Simulation summary

Calculations on the (110) facet of CoCu₃ (space group Fm-3m, #225) (film thickness 6.1 Å) with PET-OMat-S (machine-learned potential) yield a surface energy per unit area of 1.65 J/m².
With DFT-PBEsol, we obtain for the (10-10) surface of NaLi6Sc (space group R-3m) (7.2 Å film) a surface energy per unit area of 0.47 J/m².
Calculations on the (11-20) facet of TaW₂C₃ (space group P-6m2, #187) (film thickness 5.9 Å) with DFT-PBEsol yield a surface energy per unit area of 3.75 J/m².
With SCAN, we obtain for the (100) facet of BaBiO₂Br (space group I4mm, #107) (film thickness 8.1 Å) (remark: doubtful: it includes the strain energy of another functional's geometry) a surface energy per unit area of 0.63 J/m².
Calculations on the (100) facet of tetragonal ZrO₂ (film thickness 9.0 Å) with PW91 (remark: doubtful: it includes the strain energy of another functional's geometry) yield a surface energy per unit area of 1.42 J/m². In the lab, ZrO2 (tetragonal, P42/nmc) shows a mean surface energy of 0.9 J/m² (nanostructure, surface enthalpy, nanocrystalline samples, area from XRD crystallite size, oxide melt solution calorimetry).
Calculations on the (110) facet of ZrGeTe₄ (space group Cmc2₁, #36) (film thickness 11.5 Å) with DFT-PBE (remark: doubtful: it includes the strain energy of another functional's geometry) yield a surface energy per unit area of 0.50 J/m².
Calculations on the (110) facet of Li₄BaP₂ (space group I4₁/amd, #141) (film thickness 8.2 Å) with vdW-DF-cx (remark: doubtful: it includes the strain energy of another functional's geometry) yield a surface energy per unit area of 0.95 J/m².
With PET-MAD-S 1.6 (machine-learned potential), we obtain for the (100) facet of AgCuIn₄ (space group I422, #97) (film thickness 13.5 Å) a surface energy per unit area of 0.59 J/m².
With DFT-PBE, we obtain for the (001) facet of ordered MnSi₀.₅Ge₀.₅ (space group P2₁, #4) (film thickness 13.8 Å) a surface energy per unit area of 1.80 J/m².
With PET-OMat-S (machine-learned potential), we obtain for the (110) facet of ordered Hf₀.₅Ti₀.₅GeSi (space group F222, #22) (film thickness 6.5 Å) a surface energy per unit area of 1.43 J/m².
With DFT (r2SCAN), we obtain for the (010) facet of AgCuS (space group Cmcm, #63) (film thickness 13.4 Å) a surface energy per unit area of 0.44 J/m².
With EAM (force field), we obtain for the (11-20) facet of FeCoNi (space group P3m1, #156) (film thickness 4.0 Å) a surface energy per unit area of 1.76 J/m².
Calculations on the (110) surface of B2 MgAu (space group Pm-3m) (11.5 Å film) with DFT (LDA) yield a surface energy per unit area of 1.29 J/m².
With DFT-PBE, we obtain for the (11-20) facet of CaGeSi (space group R3m, #160) (film thickness 3.9 Å) a surface energy per unit area of 0.76 J/m².
With DFT-PBEsol, we obtain for the (11-20) facet of ordered Cd₀.₂₅Hg₀.₂₅Zn₀.₅S (space group P3m1, #156) (film thickness 5.9 Å) a surface energy per unit area of 0.36 J/m².
Calculations on the (11-20) facet of ordered Cd₀.₅Zn₀.₅Se₀.₅Te₀.₅ (space group R3m, #160) (film thickness 8.8 Å) with DFT-PBEsol (remark: doubtful: it includes the strain energy of another functional's geometry) yield a surface energy per unit area of 0.32 J/m².